Formula  Space group  Case  Method  Average electron effective mass [m₀]  observed
hexagonal diamond Si  -  pressure: 4 GPa  SCC-DFTB (tight binding)  0.13  Si (phase not stated) at ambient pressure: electron mass = 0.19 m_e (smallest effective mass)
K3AgBr4  Pm-3m  -  DFT-PBEsol  0.29  -
antiperovskite K₃AuO  -  -  DFT-PBE  0.36  -
rock-salt PbSe  Fm-3m  +4.5% uniaxial strain along [001], other dimensions held  SCAN  0.15  unstrained PbSe (Fm-3m): electron mass = 0.3 m_e (density-of-states)